First-principles data

HgAl2SiAs4 (space group I-4) by r2SCAN+rVV10 => bulk modulus 75 GPa
trigonal BaCu2SiTe4 (space group P3_121, #152) by r2SCAN+rVV10 => bulk modulus 41 GPa
Zn4Sb2Te3 (space group P2221) by r2SCAN+rVV10 => bulk modulus 48 GPa
monoclinic SrCaVMoO6 (space group P2_1, #4) by r2SCAN+U => bulk modulus 172 GPa
hexagonal SnTaS2 (space group P-6m2, #187) by r2SCAN => bulk modulus 80 GPa
cubic LaRu3C (space group Pm-3m, #221) by r2SCAN+rVV10 => bulk modulus 214 GPa
cubic CsBaYWO6 (space group F-43m, #216) by r2SCAN => bulk modulus 142 GPa
monoclinic BaSnP2S6 (space group P2_1, #4) by r2SCAN => bulk modulus 23 GPa
triclinic Ca4Al2Ge2O10(O2) (space group P1, #1) by r2SCAN+rVV10 => bulk modulus 141 GPa
cubic LiZrSe2 (space group Fd-3m, #227) by r2SCAN => bulk modulus 59 GPa
monoclinic NdBN2 (space group P2_1, #4) by r2SCAN+rVV10 => bulk modulus 133 GPa
monoclinic NaFePO4 (space group P2_1/c, #14) by r2SCAN+U => bulk modulus 48 GPa
tetragonal GaHf4Ge3Te4 (space group P-42m, #111) by r2SCAN => bulk modulus 41 GPa
monoclinic BeCdZn2P4 (space group P2_1, #4) by r2SCAN => bulk modulus 74 GPa
monoclinic GeSb (space group C2/m, #12) by r2SCAN+rVV10 => bulk modulus 32 GPa
orthorhombic SrAuAl4 (space group Cmcm, #63) by r2SCAN => bulk modulus 72 GPa